tetragonal Ta2AuAl (P4mm), (110) facet, 10.1 Å film; HSEsol; density of states within about 0.2 eV of the Fermi level: 0.432 states/eV per atom
trigonal Nb3WCN3 (P3m1), (11-20) facet, 4.4 Å film; DFT-r2SCAN; density of states within about 0.2 eV of the Fermi level: 0.737 states/eV per atom
cubic Ca2AuGa (Fm-3m); DFT-r2SCAN; density of states within about 0.2 eV of the Fermi level: 0.546 states/eV per atom; mean Fermi velocity: 8.227 10⁵ m/s
tetragonal Y5CuIn4 (P4/mmm), (110) facet, 7.4 Å film; DFT-r2SCAN; density of states within about 0.2 eV of the Fermi level: 0.698 states/eV per atom
tetragonal FeCo2Al3 (P4/mmm), (101) facet, 8.0 Å film; DFT-PBEsol; density of states within about 0.2 eV of the Fermi level: 0.632 states/eV per atom; spin polarisation near the Fermi level: -33.64 %; largest spin moment on one atom: 1.852 μB
rhombohedral CoCuAl5 (R3m), (11-20) facet, 7.0 Å film; DFT-PBEsol; density of states within about 0.2 eV of the Fermi level: 0.563 states/eV per atom; spin polarisation near the Fermi level: -17.45 %; largest spin moment on one atom: 1.178 μB
Fe3Pt2, film, in (001) orientation,, about 9 Å thick ({100} on the underlying cubic axes), with Mn for the outermost Fe; MVS; density of states within about 0.2 eV of the Fermi level: 0.666 states/eV per atom; spin polarisation near the Fermi level: -52.29 %; largest spin moment on one atom: 4.096 μB
hexagonal Sc3ZnGa3Ge2 (P-62m); BEEF-vdW; density of states within about 0.2 eV of the Fermi level: 0.470 states/eV per atom
tetragonal CaPtAuAl2 (P4/nmm), (100) facet, 8.6 Å film; r2SCAN+SOC (remark: doubtful); density of states within about 0.2 eV of the Fermi level: 0.525 states/eV per atom
Sr2Ti2Bi2OF2 (I4/mmm), (100) surface, 8.1 Å film; DFT-PBEsol; density of states within about 0.2 eV of the Fermi level: 0.481 states/eV per atom
monoclinic Pt5Ge2 (C2/c), (001) facet, 11.1 Å film; DFT-r2SCAN; density of states within about 0.2 eV of the Fermi level: 0.481 states/eV per atom
hexagonal La3Pt2CuIn3 (P-62m); DFT-HSE06; density of states within about 0.2 eV of the Fermi level: 0.467 states/eV per atom
hexagonal MgPdGa (P-62m); SOGGA; density of states within about 0.2 eV of the Fermi level: 0.359 states/eV per atom
tetragonal Ru2CoNi2Al5 (P4/mmm); PBEsol+SOC (remark: doubtful); density of states within about 0.2 eV of the Fermi level: 0.465 states/eV per atom
triclinic Ta8Nb5 (P-1), (100) facet, 10.5 Å film; DFT-r2SCAN; density of states within about 0.2 eV of the Fermi level: 1.121 states/eV per atom
hexagonal Ca2RhIn3 (P63/mmc), (10-10) facet, 5.1 Å film; DFT-PBEsol; density of states within about 0.2 eV of the Fermi level: 0.890 states/eV per atom
PtAgCu2 (P4/mmm); r2SCAN+SOC; density of states within about 0.2 eV of the Fermi level: 0.351 states/eV per atom; mean Fermi velocity: 7.566 10⁵ m/s
bct elemental tin (I4/mmm), (101) facet, 7.7 Å film; DFT (LDA) (remark: doubtful); density of states within about 0.2 eV of the Fermi level: 0.519 states/eV per atom
Sr4Mg3Zn2, film, in (110) orientation,, about 8 Å thick (on the ordered crystal's own axes), with In for the outermost Zn; mBEEF; density of states within about 0.2 eV of the Fermi level: 0.854 states/eV per atom
Pt2AgZn2, film, in (100) orientation,, about 7 Å thick (on the ordered crystal's own axes), with Rh for the outermost Pt; MVS; density of states within about 0.2 eV of the Fermi level: 0.695 states/eV per atom
trigonal HfZrNbS6 (P312); optB86b-vdW; density of states within about 0.2 eV of the Fermi level: 0.485 states/eV per atom
hexagonal ZrAuIn (P63/mmc), (11-20) facet, 4.8 Å film; DFT-r2SCAN; density of states within about 0.2 eV of the Fermi level: 1.045 states/eV per atom
orthorhombic molybdenum diphosphide (MoP2) (Cmc21), (100) facet, 4.7 Å film; r2SCAN+rVV10; density of states within about 0.2 eV of the Fermi level: 0.594 states/eV per atom
monoclinic CoCu2Al4 (Cm), (010) facet, 5.5 Å film; DFT-PBEsol; density of states within about 0.2 eV of the Fermi level: 0.588 states/eV per atom; spin polarisation near the Fermi level: -13.94 %; largest spin moment on one atom: 0.840 μB